Computed values

Ru9Pt in No. 187 / PET-OMat-S (machine-learned potential) / G_Hill: 153.7 GPa / Hill-averaged Young's modulus: 391.4 GPa / C11: 514.5 GPa / C12: 177.8 GPa / C13: 162.9 GPa / C33: 559.4 GPa
Ga3AlBAs5 in No. 160 / GFN1-xTB (tight binding) / G_Hill: 30.64 GPa / Hill-averaged Young's modulus: 80.34 GPa / C11: 112.9 GPa / C12: 55.79 GPa / C13: 40.29 GPa / C33: 139.8 GPa
MgRh6Ni in No. 12 / PET-OMat-S (machine-learned potential) / G_Hill: 101.2 GPa / Hill-averaged Young's modulus: 259.6 GPa / Poisson's ratio (Hill): 0.282 / speed of sound (longitudinal, polycrystalline): 5.648 km s⁻¹ / polycrystalline shear wave velocity: 3.113 km s⁻¹ / θD from elastic constants: 429.4 K
MgCu2ZnO4 in No. 5 / SevenNet-l3i5 (machine-learned potential) / G_Hill: 28.02 GPa / Hill-averaged Young's modulus: 77.92 GPa / highest Γ-point phonon frequency of the simulation cell: 528.3 1/cm / configurational energy relative to the ordered Pmm2 structure containing 100% unlike pairs: 15.23 meV atom⁻¹ / Poisson's ratio (Hill): 0.390 / speed of sound (longitudinal, polycrystalline): 5.524 km s⁻¹
ZrV2S in No. 63 / PET-OMat-S (machine-learned potential) / G_Hill: 82.98 GPa / Hill-averaged Young's modulus: 210.9 GPa / Poisson's ratio (Hill): 0.271 / speed of sound (longitudinal, polycrystalline): 6.459 km s⁻¹ / polycrystalline shear wave velocity: 3.622 km s⁻¹ / θD from elastic constants: 489.1 K
CaLaPd2Si4 in No. 38 / PET-OMat-S (machine-learned potential) / G_Hill: 38.27 GPa / Hill-averaged Young's modulus: 101.0 GPa / Poisson's ratio (Hill): 0.320 / speed of sound (longitudinal, polycrystalline): 5.179 km s⁻¹ / polycrystalline shear wave velocity: 2.665 km s⁻¹ / θD from elastic constants: 330.5 K
B1 PbTe / DFT-r2SCAN / G_Hill: 26.31 GPa / Hill-averaged Young's modulus: 65.30 GPa / E − E(NiAs-type): -40.61 meV atom⁻¹ / Poisson's ratio (Hill): 0.241 / speed of sound (longitudinal, polycrystalline): 3.111 km s⁻¹ / polycrystalline shear wave velocity: 1.817 km s⁻¹; vs measured: shear modulus 22 GPa (cubic, polycrystal, 293 K), Young's modulus 54.1 GPa (300 K, from measured sound speeds, ultrasonic pulse-echo), Poisson's ratio 0.28 (300 K, from measured sound speeds, ultrasonic pulse-echo), longitudinal speed of sound 2900 m/s (NaCl type), transverse speed of sound 1559 m/s
Co3Sn4 in No. 166 / SevenNet-l3i5 (machine-learned potential) / G_Hill: 19.87 GPa / Hill-averaged Young's modulus: 55.88 GPa / C11: 136.9 GPa / C12: 97.44 GPa / C13: 80.76 GPa / C33: 112.8 GPa
Sc4SnGeSe2 in No. 10 / PET-OMAD-S (machine-learned potential) / G_Hill: 37.96 GPa / Hill-averaged Young's modulus: 97.48 GPa / Poisson's ratio (Hill): 0.284 / speed of sound (longitudinal, polycrystalline): 4.914 km s⁻¹ / polycrystalline shear wave velocity: 2.699 km s⁻¹ / θD from elastic constants: 324.3 K
MgGeO3 in R3, R3 order with 88% unlike pairs / rigid-ion Morse (force field) / G_Hill: 106.8 GPa / Hill-averaged Young's modulus: 275.1 GPa / highest Γ-point phonon frequency of the simulation cell: 881.5 1/cm / configurational energy relative to the ordered R-3 structure containing 25% unlike pairs: 23.91 meV atom⁻¹ / Poisson's ratio (Hill): 0.288 / speed of sound (longitudinal, polycrystalline): 8.496 km s⁻¹; vs measured: MgGeO3 (ilmenite structure, R-3): longitudinal speed of sound 7.97 km/s (polycrystal)
NaSbSe2 in No. 15, in the unit cell of NaSbS2 / MACE-MPA-0 (machine-learned potential) / G_Hill: 16.94 GPa / Hill-averaged Young's modulus: 43.33 GPa / Poisson's ratio (Hill): 0.279 / speed of sound (longitudinal, polycrystalline): 3.317 km s⁻¹ / polycrystalline shear wave velocity: 1.837 km s⁻¹ / θD from elastic constants: 208.3 K
Rb3K2CuAsP in R-3m, R-3m order with 100% unlike pairs / PET-MAD-S 1.6 (machine-learned potential) / G_Hill: 9.59 GPa / Hill-averaged Young's modulus: 24.82 GPa / highest Γ-point phonon frequency of the simulation cell: 331.1 1/cm / energy per atom referenced to the R3m atomic arrangement: -0.088 meV atom⁻¹ / Poisson's ratio (Hill): 0.294 / speed of sound (longitudinal, polycrystalline): 3.150 km s⁻¹
RbAgHgSe2 in No. 119 / PET-OMAD-S (machine-learned potential) / G_Hill: 9.32 GPa / Hill-averaged Young's modulus: 25.02 GPa / C11: 58.54 GPa / C12: 13.37 GPa / C13: 16.64 GPa / C33: 34.59 GPa
Cd4HfSiO8 in P2/m / MACE-MPA-0 (machine-learned potential) / G_Hill: 46.58 GPa / Hill-averaged Young's modulus: 125.7 GPa / Poisson's ratio (Hill): 0.349 / speed of sound (longitudinal, polycrystalline): 5.185 km s⁻¹ / polycrystalline shear wave velocity: 2.498 km s⁻¹ / θD from elastic constants: 360.6 K
In3BP4 in No. 160 / PET-MAD-S 1.6 (machine-learned potential) / G_Hill: 29.87 GPa / Hill-averaged Young's modulus: 79.30 GPa / C11: 106.3 GPa / C12: 62.96 GPa / C13: 45.93 GPa / C33: 175.1 GPa
Nb8Rh in No. 139 / MACE-MPA-0 (machine-learned potential) / G_Hill: 39.19 GPa / Hill-averaged Young's modulus: 110.3 GPa / C11: 314.0 GPa / C12: 145.3 GPa / C13: 147.5 GPa / C33: 284.4 GPa
Ti2Nb3Ru5 in No. 123 / PET-OMat-S (machine-learned potential) / G_Hill: 73.44 GPa / Hill-averaged Young's modulus: 198.1 GPa / C11: 331.2 GPa / C12: 146.9 GPa / C13: 179.1 GPa / C33: 293.3 GPa
ZrTi2Ta6 in C2/m / PET-OMat-S (machine-learned potential) / G_Hill: 28.92 GPa / Hill-averaged Young's modulus: 81.29 GPa / Poisson's ratio (Hill): 0.406 / speed of sound (longitudinal, polycrystalline): 3.788 km s⁻¹ / polycrystalline shear wave velocity: 1.509 km s⁻¹ / θD from elastic constants: 192.5 K
SbCuTe2 in No. 11 / PET-OMat-S (machine-learned potential) / G_Hill: 9.73 GPa / Hill-averaged Young's modulus: 25.82 GPa / Poisson's ratio (Hill): 0.327 / speed of sound (longitudinal, polycrystalline): 2.517 km s⁻¹ / polycrystalline shear wave velocity: 1.276 km s⁻¹ / θD from elastic constants: 136.1 K; vs measured: SbCuTe2 (phase not stated): Debye temperature 175 K
YPt2Pb in No. 194 / PET-OMat-S (machine-learned potential) / G_Hill: 28.03 GPa / Hill-averaged Young's modulus: 77.37 GPa / C11: 151.3 GPa / C12: 115.9 GPa / C13: 74.57 GPa / C33: 145.1 GPa
Ga5AlN6 in No. 25 / GFN1-xTB (tight binding) / G_Hill: 54.05 GPa / Hill-averaged Young's modulus: 137.0 GPa / Poisson's ratio (Hill): 0.267 / Vickers hardness HV from an empirical formula: 8.161 GPa / speed of sound (longitudinal, polycrystalline): 5.853 km s⁻¹ / polycrystalline shear wave velocity: 3.299 km s⁻¹
CsCl-type PuS / SevenNet-l3i5 (machine-learned potential) / G_Hill: 24.90 GPa / Hill-averaged Young's modulus: 63.36 GPa / C11: 125.9 GPa / C12: 6.65 GPa / C44: 12.58 GPa / Poisson's ratio (Hill): 0.273
TaMo3 in Fm-3m / PET-OMat-S (machine-learned potential) / G_Hill: 95.91 GPa / Hill-averaged Young's modulus: 253.4 GPa / C11: 397.9 GPa / C12: 154.9 GPa / C44: 81.84 GPa / Poisson's ratio (Hill): 0.321
Pd4Au2Ag3 in No. 12 / PET-OMat-S (machine-learned potential) / G_Hill: 36.51 GPa / Hill-averaged Young's modulus: 100.1 GPa / Poisson's ratio (Hill): 0.371 / speed of sound (longitudinal, polycrystalline): 3.743 km s⁻¹ / polycrystalline shear wave velocity: 1.696 km s⁻¹ / θD from elastic constants: 223.1 K